First-principles data

When an O atom (bonded to 1 Ga and 2 Zn; to 2 Ga and 2 Zn without the defect; 1.70 Å from the defect) at an O vacancy holding one H (charge +1; as H on metal; the missing O was bonded to 1 Ga and 2 Zn; nearest metals Ga at 1.9 Å, Zn at 2.1 Å, Zn at 2.2 Å, Zn at 3.0 Å and Ga at 3.0 Å) in reduced-density amorphous InGaZnO4 (ρ = 5.24 g cm⁻³) is calculated with LAK on r2SCAN geometries (remark: such values missed their lab check; a learned potential made the glass; includes a lasting rearrangement of the glass; the sign means little, as η is near 1), the ¹⁷O quadrupolar coupling constant C_Q is 4.10 MHz. We ran HSE06 on r2SCAN geometries on an O atom (bonded to 2 In and 1 Zn at 2.06 to 2.12 Å) in amorphous mixed oxide of indium, gallium and zinc in the atomic proportions 2:1:2 (defect-free, quenched sample 1) (remark: such values missed their lab check; a learned potential made the glass) and found that its ¹⁷O quadrupolar coupling constant C_Q is -3.24 MHz. We ran r2SCAN with semicore states on an O atom (bonded to 1 In and 3 Zn at 1.95 to 2.12 Å) in amorphous In-Ga-Zn oxide (In:Ga:Zn = 1:1:2) (defect-free, quenched sample 3) (remark: such values missed their lab check; a learned potential made the glass) and found that its ¹⁷O quadrupolar coupling constant C_Q is 1.17 MHz. When an O atom (bonded to 2 In and 1 Zn at 1.93 to 2.19 Å) in amorphous mixed oxide of indium, gallium and zinc in the atomic proportions 5:1:6 (defect-free, quenched sample 3) is calculated with r2SCAN with semicore states (remark: such values missed their lab check; a learned potential made the glass), the ¹⁷O quadrupolar coupling constant C_Q is 4.21 MHz. We ran HSE06 on r2SCAN geometries on an O atom (bonded to 2 Ga and 1 Zn; 3.31 Å from the defect) at an O vacancy holding one H (charge -1; as H on metal; the missing O was bonded to 1 In, 1 Ga and 1 Zn; nearest metals Zn at 1.5 Å, Ga at 1.6 Å, In at 2.4 Å, Ga at 3.1 Å and Zn at 3.3 Å) in amorphous mixed oxide of indium, gallium and zinc in the atomic proportions 1:3:2 (remark: such values missed their lab check; a learned potential made the glass; the structure isn't a minimum in HSE06; metals trap two of the electrons, and in HSE06 such forms are almost never as stable as charge +1) and found that its ¹⁷O quadrupolar coupling constant C_Q is 5.36 MHz. When an O atom (bonded to 3 In and 1 Ga; 3.14 Å from the defect) at interstitial H (charge -1; as a hydroxyl; nearest metals In at 2.4 Å, In at 2.5 Å, In at 2.8 Å, In at 2.9 Å and In at 2.9 Å) in amorphous mixed oxide of indium, gallium and zinc in the atomic proportions 4:1:1 is calculated with LAK on r2SCAN geometries (remark: such values missed their lab check; a learned potential made the glass; it may ionize in a larger cell; metals trap two of the electrons, and in HSE06 such forms are almost never as stable as charge +1; includes a lasting rearrangement of the glass), the ¹⁷O quadrupolar coupling constant C_Q is 2.51 MHz. When an O atom (bonded to 2 In and 2 Ga at 1.86 to 2.36 Å) in amorphous In-Ga-O with In:Ga = 1:5 (defect-free, quenched sample 1) is calculated with r2SCAN (remark: such values missed their lab check; a learned potential made the glass), the ¹⁷O quadrupolar coupling constant C_Q is -3.20 MHz and the asymmetry ηQ of the quadrupole coupling tensor is 0.54. We ran HSE06 on r2SCAN geometries on an O atom (bonded to 1 In and 2 Ga; 2.79 Å from the defect) at an O vacancy (charge +2; the missing O was bonded to 1 In, 1 Ga and 2 Zn; nearest metals Zn at 1.9 Å, Ga at 2.0 Å, In at 2.0 Å, Zn at 2.7 Å and Zn at 3.7 Å) in amorphous mixed oxide of indium, gallium and zinc in the atomic proportions 2:1:1 (remark: such values missed their lab check; a learned potential made the glass; includes a lasting rearrangement of the glass) and found that its ¹⁷O quadrupolar coupling constant C_Q is 5.38 MHz. We ran HSE06 on r2SCAN geometries on an O atom (bonded to 3 In; to 4 In without the defect; 2.26 Å from the defect) at an O vacancy (charge +2; the missing O was bonded to 2 In, 1 Ga and 1 Zn; nearest metals In at 2.0 Å, Zn at 2.3 Å, Ga at 2.3 Å, In at 2.7 Å and In at 3.4 Å) in amorphous mixed oxide of indium, gallium and zinc in the atomic proportions 4:2:3 (remark: such values missed their lab check; a learned potential made the glass; the structure isn't a minimum in HSE06) and found that its ¹⁷O quadrupolar coupling constant C_Q is 4.88 MHz. We ran r2SCAN on an O atom (neighbours Zn at 1.91 Å (which has 4 O), Zn at 1.96 Å (4 O), Zn at 2.00 Å (4 O), Zn at 2.11 Å (4 O); 3.46 Å from the defect) at an O vacancy holding one H (charge +1; as H on metal; the missing O was bonded to 4 Zn; nearest metals Zn at 2.1 Å, Zn at 2.3 Å, Zn at 2.4 Å, Zn at 2.6 Å and Zn at 3.3 Å) in amorphous mixed oxide of indium, gallium and zinc in the atomic proportions 1:1:4 (remark: such values missed their lab check; a learned potential made the glass; includes a lasting rearrangement of the glass) and found that its ¹⁷O quadrupolar coupling constant C_Q is 1.90 MHz and its asymmetry ηQ of the quadrupole coupling tensor is 0.20. We ran HSE06 on r2SCAN geometries on an O atom (bonded to 3 Ga; 3.88 Å from the defect) (the higher in coupling of 2 such) at interstitial H (charge +1; as a hydroxyl; nearest metals In at 2.4 Å, Ga at 2.5 Å, Ga at 2.6 Å, Ga at 2.8 Å and Ga at 3.0 Å) in amorphous In-Ga-Zn oxide (In:Ga:Zn = 1:4:1) (remark: such values missed their lab check; a learned potential made the glass) and found that its ¹⁷O quadrupolar coupling constant C_Q is 5.20 MHz. We ran r2SCAN on an O atom (bonded to 3 In at 2.00 to 2.16 Å) (the higher in coupling of 2 such) in amorphous mixed oxide of indium, gallium and zinc in the atomic proportions 3:2:1 (defect-free, quenched sample 1) (remark: such values missed their lab check; a learned potential made the glass) and found that its ¹⁷O quadrupolar coupling constant C_Q is 5.28 MHz and its asymmetry ηQ of the quadrupole coupling tensor is 0.13. We ran LAK on r2SCAN geometries on an O atom (bonded to 1 In, 1 Ga and 2 Zn; 3.56 Å from the defect) at interstitial H (charge +1; as a hydroxyl; nearest metals Ga at 2.4 Å, Zn at 2.8 Å, In at 2.8 Å, In at 3.4 Å and In at 3.5 Å) in amorphous mixed oxide of indium, gallium and zinc in the atomic proportions 2:3:1 (remark: such values missed their lab check; a learned potential made the glass) and found that its ¹⁷O quadrupolar coupling constant C_Q is -4.00 MHz. We ran HSE06 on r2SCAN geometries on an O atom (bonded to 2 Ga and 1 Zn; 3.90 Å from the defect) at interstitial H (charge -1; as a hydroxyl; nearest metals Zn at 2.4 Å, Zn at 2.5 Å, Zn at 2.6 Å, Zn at 2.8 Å and Ga at 2.8 Å) in amorphous Ga-Zn oxide (Ga:Zn = 2:1) (remark: such values missed their lab check; a learned potential made the glass; metals trap two of the electrons, and in HSE06 such forms are almost never as stable as charge +1; includes a lasting rearrangement of the glass) and found that its ¹⁷O quadrupolar coupling constant C_Q is 5.21 MHz. We ran r2SCAN on an O atom (bonded to 2 In, 1 Ga and 1 Zn; 3.25 Å from the defect) at an O vacancy (charge +2; the missing O was bonded to 2 In, 1 Ga and 1 Zn; nearest metals In at 2.2 Å, Ga at 2.3 Å, In at 2.3 Å, Zn at 2.9 Å and Zn at 3.4 Å) in amorphous mixed oxide of indium, gallium and zinc in the atomic proportions 2:1:3 (remark: such values missed their lab check; a learned potential made the glass; includes a lasting rearrangement of the glass) and found that its ¹⁷O quadrupolar coupling constant C_Q is 1.71 MHz and its asymmetry ηQ of the quadrupole coupling tensor is 0.69. When an O atom (bonded to 1 In, 1 Ga and 2 Zn at 1.90 to 2.24 Å) in amorphous In-Ga-Zn oxide (In:Ga:Zn = 5:1:3) (defect-free, quenched sample 4) is calculated with r2SCAN (remark: such values missed their lab check; a learned potential made the glass), the ¹⁷O quadrupolar coupling constant C_Q is 2.49 MHz and the asymmetry ηQ of the quadrupole coupling tensor is 0.82.